Relaxed structures from a DFT study of these cases:
- N on O's site with added H near the interface of amorphous Al2O3 on amorphous InGaZn4O7
- N on O's site near the interface of amorphous Al2O3 on amorphous InGaZn4O7

They can include metastable forms and reference structures, such as a clean host or a free molecule. Learned potentials proposed many of the starting structures, and made any amorphous part.

A periodic cell (Al52Ga11HIn11NO154Zn44), relaxed in r2SCAN:
274
Lattice="11 0 0 0 11 0 0 0 25.5228" pbc="T T T"
Al 3.619 1.353 0.054
Zn 3.565 4.399 0.051
Zn 0.551 1.329 0.214
O 5.517 3.897 0.176
O 8.557 7.751 0.176
Al 10.68 4.578 0.354
Zn 2.24 6.972 0.386
Zn 10.511 7.903 0.445
Zn 5.082 8.635 0.384
Ga 6.642 0.501 0.52
O 7.002 9.731 0.586
In 7.556 5.812 0.668
O 3.203 8.842 0.797
Zn 8.613 2.305 1.433
O 2.983 5.601 1.446
O 6.002 7.195 1.432
O 3.95 1.869 1.713
O 10.415 1.552 1.837
O 6.869 1.364 2.128
O 7.75 3.983 2.07
O 10.843 4.471 2.144
O 0.862 7.602 2.091
In 7.736 8.448 2.126
In 5.691 3.194 2.284
Zn 4.453 6.518 2.389
Zn 1.342 5.699 2.585
O 8.688 6.597 2.568
Zn 2.353 8.895 2.638
Zn 10.712 10.89 2.806
O 9.527 9.36 2.959
O 1.662 10.675 3.033
Ga 3.039 0.946 3.058
Zn 0.32 2.776 3.169
O 4.859 4.877 3.331
Zn 10.467 7.673 3.529
O 3.785 7.903 3.629
In 8.925 4.818 3.651
O 6.936 9.569 3.665
O 2.148 2.43 3.798
O 4.396 10.975 3.819
Zn 6.301 0.613 3.852
O 5.474 2.507 4.388
O 1.935 5.46 4.448
Zn 5.249 8.947 4.466
Ga 8.634 10.009 4.609
O 10.18 3.361 4.705
In 3.409 3.84 4.67
O 10.267 0.159 4.795
Zn 5.716 5.761 4.843
O 0.906 8.361 4.843
O 9.936 6.298 5.05
Zn 2.592 7.293 5.079
Zn 0.998 10.306 5.232
O 7.542 5.022 5.28
O 7.656 0.434 5.358
O 6.325 7.383 5.61
Zn 4.3 0.542 5.691
In 0.359 4.821 5.75
O 8.902 8.632 5.806
Zn 9.42 1.576 5.91
Ga 8.103 6.859 5.938
O 2.443 0.247 6.146
O 4.632 4.659 6.097
In 6.44 3.244 6.183
O 5.038 9.763 6.221
O 1.82 3.571 6.632
In 10.734 7.942 6.603
O 3.258 7.721 6.831
Zn 6.633 10.799 6.912
O 5.399 1.466 7.037
Zn 1.516 1.637 6.999
O 8.197 2.482 7.137
Zn 5.353 8.166 7.293
O 0.559 6.16 7.433
O 0.774 9.515 7.414
Zn 2.846 9.61 7.37
O 10.702 1.486 7.575
O 8.714 6.888 7.757
Zn 4.677 5.139 7.966
O 6.236 4.046 8.216
Zn 2.329 6.798 8.214
O 6.744 9.602 8.422
Zn 9.71 2.877 8.531
Ga 1.956 3.816 8.493
Zn 4.238 1.195 8.57
O 5.557 6.766 8.598
Zn 0.039 10.836 8.608
Zn 7.001 2.359 8.787
O 2.546 2.1 8.852
Zn 7.274 5.625 8.892
Zn 10.226 5.727 8.95
O 3.836 10.312 8.902
O 3.091 5.111 9.085
In 8.314 8.491 9.194
O 8.781 4.471 9.343
O 0.386 3.998 9.4
O 9.514 10.126 9.669
O 2.348 7.723 9.843
O 5.701 1.383 9.924
O 8.579 2.037 10.059
Zn 5.706 10.247 10.059
O 1.143 10.96 10.23
O 10.415 7.148 10.258
O 7.487 7.061 10.465
Zn 5.445 7.217 10.485
In 2.826 9.612 10.656
Ga 8.572 0.367 10.798
In 2.129 1.681 10.95
Ga 8.434 3.668 11.103
Zn 3.484 5.06 11.097
Ga 1.073 7.248 11.051
O 4.763 8.896 11.207
O 6.618 3.884 11.342
O 7.202 10.337 11.334
Ga 5.409 2.474 11.375
O 3.687 3.142 11.433
Zn 0.415 4.393 11.366
Zn 10.777 9.956 11.383
O 3.444 0.297 11.827
O 9.611 4.927 11.836
Zn 8.964 6.938 11.755
O 1.699 5.757 12.031
O 1.2 8.805 12.027
O 0.719 2.652 12.145
N 4.879 6.081 12.069
O 9.772 0.397 12.182
O 9.42 8.645 12.65
Zn 6.478 5.282 12.802
H 4.205 6.165 12.831
O 8.469 2.626 12.885
Zn 4.836 8.072 12.971
Zn 7.81 9.64 13.035
O 5.627 1.625 13.115
Ga 10.194 1.959 13.115
Al 4.11 0.539 13.408
O 8.028 6.222 13.618
Zn 0.042 8.593 13.678
Zn 9.683 5.26 13.786
O 3.046 7.527 13.858
Al 1.995 6.077 14.014
Ga 7.126 2.391 14.115
Zn 1.578 2.702 14.13
Zn 4.333 3.259 14.086
O 6.417 8.378 14.12
O 2.745 4.438 14.217
O 0.221 6.68 14.21
O 3.199 1.667 14.304
O 4.266 9.972 14.316
O 0.22 1.236 14.403
O 10.562 3.728 14.395
O 6.218 4.043 14.361
O 7.238 10.704 14.603
O 1.271 9.62 14.832
Al 2.885 8.9 14.939
Al 7.612 7.315 14.968
Al 5.832 9.8 15.267
Al 0.396 10.995 15.549
O 7.829 1.914 15.78
O 9.092 7.812 15.848
Al 8.167 0.209 15.99
O 4.356 5.7 16.007
O 1.815 6.016 15.966
Al 0.174 6.73 16.039
O 9.737 10.419 15.955
Al 10.775 3.78 16.117
Al 2.964 4.451 16.138
Al 5.912 4.785 16.061
O 4.591 3.256 16.164
O 6.826 6.394 16.223
O 1.508 3.259 16.258
O 5.339 0.171 16.556
O 10.118 5.421 16.593
O 3.212 8.414 16.591
O 6.409 8.925 16.707
O 7.404 4.174 17.003
Al 9.753 8.97 16.979
O 0.923 0.534 17.058
Al 4.843 1.794 17.11
O 0.355 8.202 17.071
O 9.866 2.873 17.256
Al 3.53 6.499 17.412
Al 1.628 2.001 17.529
Al 7.969 2.548 17.538
Al 8.568 5.379 17.551
O 7.754 0.036 17.732
Al 6.436 7.469 17.793
Al 1.945 8.66 17.829
O 3.295 1.538 17.945
O 3.067 4.741 17.928
Al 6.098 10.26 17.988
O 6.172 2.341 18.208
O 5.043 6.556 18.435
O 7.798 6.615 18.57
O 2.439 7.207 18.633
O 9.487 9.438 18.675
O 2.23 10.04 18.846
O 1.105 2.941 18.928
O 8.79 1.917 19.112
Al 10.209 3.082 19.111
O 9.187 4.588 19.105
O 5.983 8.828 19.08
O 5.099 0.142 19.333
Al 8.95 0.153 19.25
Al 3.338 0.35 19.259
Al 2.511 4.189 19.481
Al 5.748 3.102 19.724
O 3.947 3.112 20.104
O 6.463 4.696 20.06
O 1.141 5.298 20.075
Al 5.199 5.935 20.083
Al 10.008 8.509 20.072
Al 8.19 5.63 20.16
O 0.735 8.413 20.156
O 10.682 0.259 20.269
Al 2.031 6.966 20.34
Al 1.19 10.146 20.429
O 9.344 6.998 20.479
O 3.576 5.585 20.642
Al 5.044 8.649 20.575
O 7.761 10.81 20.564
O 2.454 0.426 20.8
Al 6.11 0.351 20.874
O 10.539 3.035 20.95
O 3.313 8.343 20.989
O 5.909 2.075 21.155
O 5.86 7.162 21.194
Al 0.576 4.369 21.432
Al 10.747 1.435 21.678
O 9.526 9.193 21.655
O 5.302 9.989 21.67
Al 4.256 2.636 21.85
O 8.372 5.551 22.035
O 2.192 3.763 22.053
O 1.834 6.643 22.149
Al 9.031 7.299 22.201
Al 8.408 10.487 22.237
O 0.955 10.071 22.371
O 9.237 1.132 22.533
Al 3.288 5.338 22.516
Al 2.353 0.322 22.593
O 3.965 1.151 22.779
O 4.716 4.087 22.819
Al 2.975 8.073 22.761
O 1.07 1.618 22.945
O 6.839 0.325 23.005
O 10.789 4.814 22.974
O 7.633 7.944 23.012
Al 5.976 7.221 23.089
O 4.213 6.831 23.169
Al 8.956 4.581 23.349
O 10.438 7.495 23.289
O 7.552 3.38 23.404
Al 10.618 9.313 23.385
Al 5.07 10.569 23.397
O 3.26 9.849 23.502
Al 7.901 1.662 23.562
Al 0.822 6.358 23.671
Al 1.647 3.265 23.784
O 8.965 9.95 23.907
Al 6.039 4.218 24.006
O 2.28 5.093 24.098
O 5.754 8.869 24.103
O 6.537 5.881 24.213
O 1.94 7.867 24.239
Al 7.7 8.891 24.564
O 3.028 2.741 24.765
Al 2.12 9.572 25.025
O 5.047 0.416 25.095
O 0.397 3.159 25.118
O 9.071 4.731 25.133
O 0.296 9.541 25.1
O 8.016 1.478 25.288
O 0.34 6.145 25.437
O 2.175 0.325 25.515

A periodic cell (Al52Ga11HIn11NO154Zn44), relaxed in r2SCAN:
274
Lattice="11 0 0 0 11 0 0 0 25.5228" pbc="T T T"
Al 3.619 1.349 0.054
Zn 3.562 4.392 0.051
Zn 0.553 1.327 0.212
O 5.514 3.89 0.176
O 8.558 7.748 0.176
Al 10.682 4.574 0.356
Zn 2.243 6.968 0.383
Zn 10.513 7.898 0.443
Zn 5.085 8.632 0.385
Ga 6.643 0.499 0.522
O 7.004 9.729 0.583
In 7.559 5.813 0.67
O 3.204 8.84 0.794
Zn 8.611 2.307 1.43
O 2.986 5.598 1.445
O 6.005 7.197 1.437
O 3.946 1.871 1.712
O 10.418 1.558 1.837
O 6.866 1.37 2.126
O 7.752 3.986 2.07
O 10.847 4.47 2.147
O 0.868 7.6 2.091
In 7.744 8.452 2.125
In 5.69 3.198 2.282
Zn 4.453 6.52 2.391
Zn 1.349 5.697 2.587
O 8.688 6.599 2.57
Zn 2.354 8.9 2.631
Zn 10.716 10.895 2.799
O 9.537 9.363 2.954
O 1.667 10.68 3.039
Ga 3.042 0.955 3.061
Zn 0.323 2.775 3.175
O 4.851 4.876 3.33
Zn 10.475 7.679 3.526
In 8.932 4.817 3.647
O 3.787 7.914 3.624
O 6.951 9.603 3.645
O 2.152 2.434 3.812
O 4.397 10.989 3.829
Zn 6.304 0.638 3.863
O 5.486 2.522 4.391
Zn 5.261 8.97 4.425
O 1.943 5.468 4.452
Ga 8.641 10.027 4.601
O 10.187 3.366 4.712
In 3.415 3.843 4.685
O 10.275 0.174 4.789
Zn 5.727 5.748 4.832
O 0.911 8.376 4.846
O 9.945 6.307 5.038
Zn 2.595 7.308 5.076
Zn 1.006 10.321 5.217
O 7.554 5.019 5.283
O 7.67 0.455 5.358
O 6.342 7.392 5.536
Zn 4.291 0.523 5.711
In 0.368 4.827 5.751
O 8.907 8.648 5.797
Zn 9.422 1.588 5.915
Ga 8.113 6.871 5.903
O 4.641 4.669 6.11
O 2.436 0.237 6.176
In 6.439 3.251 6.196
O 5.094 9.774 6.194
O 1.831 3.58 6.64
In 10.739 7.945 6.596
O 3.243 7.751 6.833
Zn 6.654 10.823 6.921
O 5.389 1.476 7.041
Zn 1.518 1.65 7.009
O 8.191 2.485 7.154
Zn 5.324 8.16 7.201
O 0.571 6.167 7.429
O 0.746 9.516 7.444
Zn 2.788 9.613 7.431
O 10.701 1.5 7.581
O 8.735 6.896 7.722
Zn 4.673 5.133 7.998
O 6.245 4.064 8.236
Zn 2.344 6.797 8.225
Zn 9.703 2.885 8.543
Ga 1.97 3.832 8.505
O 5.597 6.793 8.497
O 6.775 9.671 8.455
Zn 4.232 1.194 8.573
Zn 0.04 10.862 8.627
Zn 6.995 2.369 8.803
Zn 7.309 5.661 8.834
O 2.546 2.111 8.864
Zn 10.239 5.729 8.94
O 3.843 10.309 8.919
O 3.091 5.129 9.112
In 8.362 8.53 9.132
O 0.386 4.004 9.398
O 8.78 4.488 9.355
O 9.524 10.155 9.696
O 2.357 7.746 9.848
O 5.683 1.409 9.935
O 8.571 2.055 10.075
Zn 5.714 10.287 10.088
O 10.426 7.154 10.239
O 1.16 10.968 10.241
Zn 5.494 7.421 10.314
O 7.521 7.117 10.396
In 2.844 9.624 10.695
Ga 8.574 0.388 10.831
In 2.127 1.698 10.961
Ga 1.07 7.27 11.042
Ga 8.419 3.684 11.118
H 5.6 5.489 11.159
Zn 3.389 5.095 11.258
O 4.771 8.915 11.266
Ga 5.386 2.474 11.4
O 6.609 3.879 11.408
Zn 0.381 4.397 11.357
Zn 10.788 9.978 11.399
O 7.183 10.399 11.377
O 3.671 3.16 11.47
Zn 8.957 6.951 11.723
O 3.453 0.324 11.834
O 9.59 4.953 11.846
N 5.004 6.045 11.791
O 1.658 5.769 12.047
O 1.195 8.81 12.041
O 9.795 0.418 12.191
O 0.716 2.671 12.152
O 9.402 8.64 12.644
O 8.467 2.629 12.893
Zn 6.467 5.308 12.942
Zn 4.822 7.764 12.916
Zn 7.753 9.582 13.024
O 5.62 1.628 13.14
Ga 10.196 1.977 13.136
Al 4.106 0.525 13.427
O 8.034 6.236 13.651
Zn 0.016 8.583 13.685
Zn 9.698 5.286 13.797
O 3.075 7.497 13.834
Al 2.018 6.066 14.015
Ga 7.127 2.381 14.117
Zn 1.583 2.694 14.135
Zn 4.328 3.238 14.104
O 6.36 8.315 14.107
O 2.745 4.422 14.218
O 0.235 6.677 14.228
O 3.193 1.653 14.325
O 4.244 9.979 14.335
O 0.229 1.237 14.411
O 10.548 3.726 14.395
O 6.212 4.031 14.396
O 7.225 10.639 14.61
O 1.271 9.599 14.822
Al 2.896 8.885 14.909
Al 7.593 7.322 15
Al 5.799 9.756 15.253
Al 0.404 10.981 15.542
O 7.82 1.88 15.775
O 9.071 7.82 15.864
Al 8.155 0.171 15.981
O 4.362 5.683 16.013
O 1.835 6.006 15.973
O 9.742 10.413 15.953
Al 10.77 3.767 16.117
Al 2.966 4.435 16.147
Al 5.909 4.761 16.096
Al 0.197 6.713 16.054
O 4.588 3.239 16.18
O 6.838 6.363 16.248
O 1.504 3.251 16.261
O 5.336 0.149 16.561
O 10.12 5.413 16.595
O 3.211 8.395 16.57
O 6.39 8.891 16.698
O 7.407 4.146 17.014
Al 9.76 8.967 16.982
O 0.933 0.515 17.054
Al 4.841 1.769 17.115
O 0.359 8.191 17.071
O 9.863 2.856 17.252
Al 3.528 6.488 17.41
Al 1.626 1.986 17.529
Al 7.972 2.519 17.535
Al 8.561 5.369 17.55
O 7.755 0.006 17.728
Al 6.435 7.452 17.805
Al 1.955 8.655 17.814
O 3.066 4.731 17.933
O 3.292 1.526 17.951
Al 6.095 10.239 17.98
O 6.173 2.317 18.211
O 5.04 6.54 18.439
O 7.797 6.6 18.584
O 2.441 7.204 18.629
O 9.496 9.425 18.68
O 2.232 10.027 18.845
O 1.102 2.927 18.928
O 8.792 1.897 19.108
Al 10.208 3.068 19.109
O 9.188 4.574 19.104
O 5.988 8.812 19.081
O 5.098 0.123 19.332
Al 8.952 0.134 19.251
Al 3.337 0.336 19.261
Al 2.512 4.176 19.486
Al 5.75 3.087 19.723
O 3.95 3.101 20.107
O 6.464 4.681 20.062
O 1.141 5.29 20.072
Al 5.2 5.92 20.088
Al 10.013 8.493 20.076
Al 8.195 5.615 20.163
O 0.738 8.401 20.165
O 10.684 0.248 20.271
Al 2.032 6.958 20.337
Al 1.191 10.134 20.43
O 9.354 6.981 20.483
O 3.575 5.575 20.643
Al 5.046 8.637 20.577
O 7.761 10.797 20.564
O 2.455 0.413 20.801
Al 6.111 0.336 20.867
O 10.537 3.026 20.95
O 3.316 8.333 20.988
O 5.913 2.06 21.154
O 5.861 7.15 21.196
Al 0.572 4.363 21.43
Al 10.748 1.426 21.678
O 9.526 9.182 21.655
O 5.305 9.977 21.671
Al 4.264 2.625 21.851
O 8.368 5.542 22.038
O 2.188 3.758 22.051
O 1.835 6.635 22.148
Al 9.031 7.29 22.204
Al 8.409 10.478 22.237
O 0.956 10.062 22.373
O 9.237 1.124 22.532
Al 3.286 5.33 22.515
Al 2.354 0.314 22.593
O 3.967 1.143 22.779
O 4.717 4.078 22.819
Al 2.976 8.065 22.76
O 1.07 1.611 22.945
O 6.841 0.315 23.009
O 10.787 4.808 22.973
O 7.633 7.937 23.012
Al 5.976 7.213 23.091
O 4.213 6.822 23.17
O 10.437 7.487 23.292
O 7.552 3.371 23.408
Al 8.956 4.573 23.352
Al 10.62 9.305 23.386
Al 5.073 10.562 23.397
O 3.261 9.842 23.501
Al 7.903 1.653 23.563
Al 0.822 6.351 23.67
Al 1.646 3.259 23.781
O 8.968 9.943 23.906
Al 6.039 4.212 24.008
O 2.279 5.086 24.097
O 5.754 8.861 24.104
O 6.537 5.875 24.217
O 1.94 7.861 24.238
Al 7.7 8.887 24.562
O 3.027 2.735 24.762
Al 2.121 9.567 25.022
O 5.047 0.411 25.097
O 0.398 3.155 25.116
O 9.072 4.726 25.136
O 0.298 9.534 25.101
O 8.02 1.471 25.29
O 0.342 6.14 25.438
O 2.174 0.319 25.515

A periodic cell (Al52Ga11HIn11NO154Zn44, charge +1, net moment 1 μB), relaxed in r2SCAN:
274
Lattice="11 0 0 0 11 0 0 0 25.5228" pbc="T T T"
O 2.198 0.315 0.021
Al 3.638 1.348 0.042
Zn 3.593 4.38 0.054
Zn 0.569 1.328 0.187
O 5.54 3.897 0.171
O 8.577 7.756 0.192
Al 10.7 4.586 0.344
Zn 2.333 6.903 0.274
Zn 10.543 7.903 0.438
Zn 5.102 8.642 0.37
Ga 6.663 0.504 0.511
O 7.017 9.733 0.593
In 7.571 5.825 0.655
O 3.215 8.812 0.778
Zn 8.626 2.325 1.414
O 2.998 5.596 1.449
O 6.014 7.203 1.437
O 3.968 1.877 1.703
O 10.427 1.562 1.823
O 6.886 1.361 2.128
O 7.764 3.996 2.063
O 10.853 4.48 2.135
O 0.83 7.617 2.12
In 7.735 8.455 2.138
In 5.718 3.197 2.269
Zn 4.463 6.528 2.384
Zn 1.341 5.73 2.555
O 8.694 6.612 2.603
Zn 2.346 8.87 2.585
Zn 10.655 10.901 2.769
Ga 3.044 0.952 3.021
O 9.514 9.36 3.006
O 1.653 10.673 3.013
Zn 0.316 2.794 3.159
O 4.875 4.881 3.321
Zn 10.45 7.661 3.538
O 3.774 7.907 3.629
In 8.913 4.825 3.659
O 6.933 9.567 3.696
O 2.144 2.414 3.798
O 4.376 10.985 3.837
Zn 6.3 0.621 3.851
O 5.497 2.507 4.373
O 1.919 5.472 4.444
Zn 5.227 8.964 4.451
In 3.403 3.853 4.615
Ga 8.634 10.001 4.65
O 10.177 3.382 4.702
O 10.271 0.165 4.801
Zn 5.731 5.756 4.838
O 0.925 8.405 4.878
Zn 1.077 10.365 5.014
O 9.909 6.341 5.097
Zn 2.601 7.295 5.087
O 7.541 5.011 5.304
O 7.651 0.434 5.384
O 6.335 7.374 5.63
Zn 4.238 0.519 5.706
In 0.345 4.84 5.749
Zn 9.404 1.554 5.941
O 8.892 8.663 5.918
Ga 8.114 6.854 5.982
O 4.604 4.657 6.065
O 2.377 0.189 6.189
In 6.424 3.23 6.172
O 4.982 9.735 6.232
O 1.763 3.545 6.643
In 10.771 8.019 6.609
O 3.257 7.666 6.867
Zn 6.588 10.781 6.89
O 5.353 1.448 7.032
Zn 1.452 1.615 6.997
O 8.189 2.499 7.163
Zn 5.333 8.106 7.256
O 0.495 6.176 7.442
Zn 2.835 9.577 7.399
O 10.658 1.415 7.617
O 0.857 9.299 7.767
Zn 4.575 5.075 7.933
O 8.574 6.843 7.85
O 6.148 4.006 8.202
Zn 2.213 6.806 8.223
O 6.703 9.599 8.409
Ga 1.884 3.79 8.498
Zn 4.2 1.236 8.577
Zn 9.67 2.86 8.566
O 5.511 6.707 8.619
Zn 0.043 10.796 8.656
Zn 6.977 2.366 8.79
O 2.496 2.09 8.893
Zn 7.159 5.591 8.894
Zn 10.135 5.729 8.941
O 3.805 10.335 8.941
O 3.021 5.083 9.1
In 8.243 8.484 9.216
O 0.275 3.971 9.345
O 8.664 4.502 9.404
O 9.461 10.12 9.698
O 5.689 1.387 9.94
O 2.619 7.613 9.928
Zn 5.673 10.292 9.977
O 8.524 2.041 10.098
Zn 4.666 7.175 10.248
O 10.523 7.101 10.26
O 1.107 10.97 10.314
In 2.828 9.647 10.716
Ga 8.502 0.351 10.786
O 7.48 7.316 10.759
In 2.122 1.675 11.004
Ga 1.177 7.195 11.044
O 4.839 8.853 11.114
Ga 8.357 3.693 11.152
Zn 3.382 4.989 11.2
Zn 0.34 4.355 11.316
Ga 5.405 2.46 11.417
O 6.534 3.943 11.381
Zn 10.75 9.93 11.4
O 7.158 10.287 11.413
O 3.682 3.129 11.461
O 3.511 0.306 11.821
Zn 9.111 6.946 11.797
O 9.585 4.923 11.85
O 1.263 8.791 11.94
O 1.666 5.661 11.992
N 4.765 6.196 12.04
O 0.653 2.63 12.118
Zn 6.448 8.416 12.113
O 9.637 0.357 12.258
H 4.202 6.768 12.709
O 9.609 8.665 12.682
Zn 6.396 5.391 12.813
O 8.43 2.64 12.888
O 5.63 1.631 13.142
Ga 10.161 1.983 13.155
Zn 8.344 9.995 13.222
Al 4.138 0.491 13.44
O 8.029 6.208 13.606
Zn 0.287 8.519 13.671
Zn 9.651 5.193 13.81
O 2.898 7.439 13.805
O 6.657 8.453 14.032
Zn 4.321 3.219 14.132
Al 1.957 6.004 14.062
Ga 7.109 2.424 14.154
Zn 1.57 2.641 14.164
O 2.714 4.37 14.211
O 0.171 6.6 14.174
O 0.244 1.146 14.328
O 3.192 1.62 14.296
O 6.189 4.089 14.335
O 4.346 9.947 14.316
O 10.514 3.639 14.418
O 7.308 10.817 14.599
O 1.402 9.613 14.826
Al 3.016 8.8 14.864
Al 7.684 7.322 14.963
Al 5.932 9.785 15.17
Al 0.452 10.947 15.524
O 7.855 1.968 15.803
O 9.186 7.748 15.861
O 9.752 10.397 15.911
Al 8.213 0.266 16.028
O 4.32 5.678 15.986
O 1.731 5.937 15.957
Al 0.104 6.731 16.013
Al 10.78 3.763 16.14
Al 5.9 4.812 16.053
O 4.607 3.24 16.161
Al 2.937 4.436 16.151
O 6.79 6.431 16.169
O 1.504 3.215 16.26
O 5.398 0.186 16.53
O 10.101 5.387 16.585
O 3.274 8.331 16.555
O 6.513 8.946 16.644
O 0.902 0.524 17.045
O 7.393 4.207 17.006
O 0.394 8.208 17.038
Al 9.791 8.972 16.977
Al 4.865 1.784 17.114
O 9.867 2.866 17.285
Al 3.559 6.495 17.41
Al 1.63 1.97 17.543
Al 7.967 2.58 17.571
Al 8.59 5.366 17.572
O 7.792 0.063 17.746
Al 6.454 7.474 17.748
Al 1.995 8.646 17.77
O 3.306 1.519 17.934
O 3.073 4.733 17.927
Al 6.132 10.267 17.942
O 6.184 2.355 18.216
O 5.077 6.535 18.407
O 7.813 6.625 18.542
O 2.46 7.206 18.62
O 9.513 9.445 18.666
O 2.254 10.022 18.81
O 1.116 2.928 18.935
O 5.969 8.826 19.016
O 8.789 1.933 19.148
Al 10.219 3.08 19.133
O 9.194 4.59 19.121
Al 3.364 0.325 19.24
O 5.128 0.142 19.307
Al 8.976 0.166 19.261
Al 2.522 4.181 19.48
Al 5.759 3.114 19.73
O 3.96 3.113 20.107
O 6.479 4.707 20.065
O 1.154 5.295 20.067
Al 5.215 5.946 20.069
Al 10.021 8.516 20.068
Al 8.191 5.643 20.161
O 0.746 8.406 20.16
O 10.705 0.262 20.261
Al 2.041 6.968 20.322
Al 1.213 10.135 20.406
O 9.336 7.014 20.47
Al 5.059 8.662 20.543
O 3.595 5.591 20.634
O 7.779 10.801 20.562
O 2.481 0.406 20.779
Al 6.13 0.355 20.846
O 10.559 3.037 20.965
O 3.329 8.352 20.968
O 5.928 2.075 21.152
O 5.88 7.182 21.172
Al 0.593 4.377 21.432
O 5.322 9.996 21.649
Al 10.768 1.43 21.679
O 9.545 9.2 21.656
Al 4.279 2.636 21.849
O 8.387 5.561 22.035
O 2.206 3.775 22.06
O 1.85 6.642 22.137
Al 9.043 7.308 22.196
Al 8.418 10.486 22.239
O 0.975 10.07 22.361
O 9.255 1.129 22.531
Al 3.308 5.347 22.506
Al 2.375 0.316 22.573
Al 2.988 8.085 22.735
O 3.981 1.153 22.774
O 4.733 4.09 22.817
O 1.095 1.614 22.943
O 6.857 0.326 23.009
O 10.808 4.827 22.974
O 7.649 7.951 23.012
Al 5.99 7.235 23.075
O 4.228 6.846 23.156
Al 8.975 4.587 23.342
O 10.446 7.501 23.288
O 7.572 3.386 23.402
Al 10.634 9.32 23.376
Al 5.093 10.575 23.382
O 3.279 9.854 23.494
Al 7.918 1.666 23.554
Al 0.825 6.366 23.65
Al 1.666 3.266 23.778
O 8.982 9.953 23.91
Al 6.059 4.226 23.997
O 2.313 5.11 24.107
O 5.774 8.879 24.097
O 6.543 5.893 24.211
O 1.946 7.88 24.212
Al 7.72 8.893 24.566
O 3.04 2.737 24.762
Al 2.136 9.57 25.014
O 5.066 0.414 25.091
O 0.414 3.163 25.109
O 9.09 4.743 25.129
O 0.313 9.55 25.097
O 8.032 1.485 25.283
O 0.373 6.152 25.434
